Calculated properties

CaFeOTe (No. 11) by DFT-r2SCAN → shortest distance from Ca to its first shell of neighbours 2.320 Å, longest distance from Ca to its first shell of neighbours 2.320 Å